crystal; case; functional; remark; distance of the departing selenium atom from the attacked germanium atom [angstrom]; r(Ge_attacked–H_mol) for the molecule's attacking atom [angstrom]; distance between the attacking H of the molecule and the transferred H [angstrom]; distance between the leaving Se and the transferred H [angstrom]
GeSe2 in non-crystalline form; reaction Ge-Se + H2 → Ge-H + H-Se of one molecule with one Ge-Se bond, product of attack on Ge with 2 Se ligands, at one bond of length 2.56 Å selected for a low TS, leaving Se attached to 2 Ge at 111° relative to the bond; r²SCAN+rVV10; "a learned potential made the glass; other bonds change too"; 4.33; 1.60; 1.93; 1.49